First-principles data

YRuPbSi (#11) / r2SCAN+rVV10 / volume 20.7 Å³ per atom
Sc6Sn2Si (#189) / PET-OMAD-S (machine-learned potential) / volume 21.7 Å³ per atom
Ba6PtS5 (C2/m) / PET-OMAD-S (machine-learned potential) / volume 31.8 Å³ per atom
In3Ga2PSb4 (#44) / r2SCAN meta-GGA / volume 30.6 Å³ per atom
HfZrSi2C4 (#156) / DFT (PBEsol) / volume 13.1 Å³ per atom
BaAuIn3 (#107) / MACE-MPA-0 (machine-learned potential) / volume 28.8 Å³ per atom
RhNbO4 (#13) / HSE06 hybrid DFT / volume 10.9 Å³ per atom
SbInO3 (#161) / DFT (PBEsol) / volume 14.9 Å³ per atom
TaFePt2 (I4/mmm) / EAM (force field) / volume 14.5 Å³ per atom
K2CdSnS4 (C2) / r2SCAN+D3(BJ) / volume 27.7 Å³ per atom
TiV2C2 (#166) / r2SCAN+D3(BJ) / volume 10.4 Å³ per atom
Y4AlCl5 (C2/m) / r2SCAN+D3(BJ)-ATM / volume 26.9 Å³ per atom
Pb3Sn2S2Se3 (#160) / PET-MAD-S 1.6 (machine-learned potential) / volume 27.6 Å³ per atom
Sc8Ir2Cu3AuIn2 (#6) / DFT (PBEsol) / volume 18.1 Å³ per atom
NiSeS (P213) / r2SCAN meta-GGA / volume 16.0 Å³ per atom
TaV7Cr2Mn2 (I4mm) / PET-OMat-S (machine-learned potential) / volume 13.0 Å³ per atom